DFT results

PBE predicts that VPtP [Pnma] has a density of 11.01 g/cm³, an energy above competing phases of 165 meV/atom, a cohesive energy of 5.35 eV/atom and a states at Fermi level of 0.57 per eV per atom.
r2SCAN gives NiZn5Ga [C2/m] a density of 7.50 g/cm³, an energy above competing phases of 107 meV/atom, a cohesive energy of 2.17 eV/atom and a states at Fermi level of 0.24 per eV per atom.
r2SCAN predicts that FeNi6Ge [Fm-3m] has a density of 9.09 g/cm³, an energy above competing phases of 30 meV/atom, a cohesive energy of 4.72 eV/atom and a states at Fermi level of 0.62 per eV per atom.
r²SCAN+rVV10 gives RbMgAs [P-6m2] a density of 3.23 g/cm³, an energy above competing phases of 163 meV/atom and a cohesive energy of 2.58 eV/atom.
r²SCAN+D4 gives BiOF [P31m] a density of 8.99 g/cm³ and an energy above competing phases of 158 meV/atom. Measurements on BiOF (zavaritskite, P4/nmm) find a density of 9.21 g/cm³ (calculated from X-ray cell).
r2SCAN predicts that ε-FeSi [P213] has a density of 6.41 g/cm³, an energy above competing phases of -17 meV/atom, a cohesive energy of 4.94 eV/atom and a states at Fermi level of 0.57 per eV per atom. Experimentally, it has a density of 6.18 g/cm³.
r2SCAN predicts that LaZnBiSb [P4/nmm] has a density of 8.09 g/cm³, a cohesive energy of 3.25 eV/atom and a states at Fermi level of 0.37 per eV per atom.
rev-vdW-DF2 gives TlBiSI2 [P21/m] a density of 6.42 g/cm³ and an energy above competing phases of 27 meV/atom.
r²SCAN+U+rVV10 gives Ni3Si2O5(OH)4 [P31m] a density of 3.63 g/cm³ and an energy above competing phases of -27 meV/atom.
r²SCAN+rVV10 gives Cs2CuZn2Se4 [Ibam] a density of 5.19 g/cm³, an energy above competing phases of 57 meV/atom and a cohesive energy of 3.12 eV/atom.
r2SCAN predicts that Ba2BC2N2(CN) [Cm] has a density of 3.60 g/cm³ and a cohesive energy of 5.74 eV/atom.
r2SCAN predicts that hexagonal GdCu5 has a density of 8.95 g/cm³, a cohesive energy of 4.08 eV/atom and a states at Fermi level of 0.57 per eV per atom.
r²SCAN+U+rVV10 gives MnTiI2Cl2 [P2/m] a density of 4.12 g/cm³ and an energy above competing phases of 27 meV/atom.
r2SCAN predicts that Ba4SnTeS4 [I4/mmm] has a density of 4.60 g/cm³, an energy above competing phases of 49 meV/atom and a cohesive energy of 4.50 eV/atom.
PBE gives Sm3Ni5Zn [P-3m1] a density of 9.00 g/cm³ and a states at Fermi level of 0.87 per eV per atom.
r2SCAN gives Rb3MnO3 [P-1] a density of 4.22 g/cm³ and a cohesive energy of 3.66 eV/atom.